{"compound": "Al2Ga2InSb5", "space_group": "#119", "method": "r2SCAN meta-GGA", "remark": "without LO-TO splitting", "highest Γ-point phonon frequency [cm^-1]": 333}
{"compound": "Cd2Rb2F4BrCl", "space_group": "#107", "method": "r2SCAN+D4", "average ε∞": 2.456, "directionally averaged long-wavelength refractive index": 1.567, "Δn (ne − no)": 0.054}
{"compound": "WMo2Se6", "space_group": "#8", "system": "1 GPa", "method": "r2SCAN+D3(BJ)", "volume per atom [Å^3/atom]": 20.0}
{"compound": "AlAuTi", "space_group": "#216", "method": "MACE-MPA-0 (machine-learned potential)", "remark": "without LO-TO splitting", "highest Γ-point phonon frequency [cm^-1]": 233}
{"compound": "Mn2CaSb2", "space_group": "#11", "method": "DFT (PBEsol)", "lowest optical-branch frequency at the BZ center (negative for an imaginary mode) [cm^-1]": 71.52}
{"compound": "CaRb2Cl4", "space_group": "#139", "method": "LDA+U", "average ε∞": 2.542, "directionally averaged long-wavelength refractive index": 1.594, "Δn (ne − no)": 0.000}
{"compound": "Au3PdTa2", "space_group": "#99", "method": "r2SCAN meta-GGA", "volume per atom [Å^3/atom]": 16.9}
{"compound": "Ge2STe3", "space_group": "#8", "method": "rVV10", "volume per atom [Å^3/atom]": 32.9}
{"compound": "Zn4CdSe4Te", "space_group": "#44", "system": "1 GPa", "method": "HSE06 hybrid DFT", "lowest optical-branch frequency at the BZ center (negative for an imaginary mode) [cm^-1]": 36.84}
{"compound": "Cs5AgCl4", "space_group": "I4/mmm", "system": "-1.6% uniaxial strain along [001]", "method": "PBEsol+D3(BJ)", "calculated E_gap [eV]": 1.21}
{"compound": "PbSe", "space_group": "P21/m", "system": "at 1.5 GPa", "measured": "PbSe (rock salt, Fm-3m) at ambient pressure: static permittivity 210 (300 K)", "method": "r2SCAN meta-GGA", "remark": "doubtful", "static dielectric constant ε0": 36.9}
{"compound": "Zn3MgS2Se2", "space_group": "#166", "method": "DFT (PBEsol)", "remark": "without LO-TO splitting", "highest Γ-point phonon frequency [cm^-1]": 314}
{"compound": "SnSr4Te5", "space_group": "#139", "method": "GW (G0W0 from PBE)", "calculated E_gap [eV]": 1.22}
{"compound": "Ca2IrH5", "space_group": "I4mm", "method": "r2SCAN meta-GGA", "electron band mass [m0]": 0.60}
{"compound": "CuLa2LiO2Te2", "space_group": "#115", "method": "r2SCAN+D4", "volume per atom [Å^3/atom]": 20.6}
{"compound": "CoRu3Sn8", "space_group": "P422", "method": "DFT (PBEsol)", "density of states within about 0.4 eV of the Fermi energy [states/eV per atom]": 0.669}
{"compound": "Pb3Ge5", "space_group": "#25", "method": "HSE06 hybrid DFT", "volume per atom [Å^3/atom]": 29.3}
{"compound": "Al4NP2Sb", "space_group": "P-4m2", "method": "HSE03", "lowest optical-branch frequency at the BZ center (negative for an imaginary mode) [cm^-1]": 69.49}
{"compound": "ZnS", "space_group": "I4/m", "measured": "ZnS (zinc blende, F-43m): formation enthalpy -49.2 kcal/mol, or -1.07 eV/atom (298 K)", "method": "r2SCAN+D3(BJ)-ATM", "remark": "doubtful: it includes the strain energy of another functional's geometry", "formation energy per atom [eV per atom]": -0.87}
{"compound": "Co4LuSrGe4", "space_group": "#65", "method": "PET-OMat-S (machine-learned potential)", "formation energy per atom [eV per atom]": -0.47}
{"compound": "Ga2Mo3HfC2", "space_group": "#156", "method": "DFT (PBEsol)", "lowest optical-branch frequency at the BZ center (negative for an imaginary mode) [cm^-1]": 75.40, "300 K lattice-scattering resistivity in the basal plane [micro-ohm cm]": 26.83, "ρc (phonon-limited, 300 K) [micro-ohm cm]": 274.0, "λep": 0.590, "electron mean free path λ (300 K) [nm]": 3.692}
{"compound": "GaIn2Sc3N6", "space_group": "#156", "system": "+3.38% [1-100]/[0001] shear strain", "method": "LC-ωPBE", "calculated E_gap [eV]": 7.28}
{"compound": "Ti3VC2P2", "space_group": "P3m1", "method": "r2SCAN meta-GGA", "intrinsic resistivity at 300 K [micro-ohm cm]": 43.0}
{"compound": "HgLiNaF6", "space_group": "#149", "method": "PET-MAD-S 1.6 (machine-learned potential)", "formation energy per atom [eV per atom]": -1.93}